DFT results

Crystal; Symmetry; Case; Method; Remark; Result
m-ZrO2; -; oxygen-site chlorine complexed with an oxygen interstitial (Cl_O–O_i), charge -2, spin 1/2, on the O site with 3 Zr at a mean 2.09 Å, about C1 symmetry, nucleus: Cl with 4 Zr at 2.46 to 2.79 Å and 6 O at 2.52 to 2.81 Å, part of the defect, 2.48 Å from the atom with the most spin; DD-PBE0 on HSE06 geometries; -; "³⁵Cl quadrupole coupling constant 11.4 MHz; atomic spin population (Voronoi partitioning) 0.015 electrons"
4H-SiC; P63mc; Be on Si's site next to Cl on C's site, 4H polytype, charge 0, spin 1/2, on the hexagonal site of C and the quasi-cubic site of Si, about C1 symmetry, nucleus: Cl with 3 Si at 2.21 to 2.50 Å and 1 Be at 2.23 Å, part of the defect, 2.5 Å from the atom with the most spin; DD-PBE0 on HSE06 geometries; the sign means little, as η is near 1; ³⁵Cl quadrupole coupling constant 17.1 MHz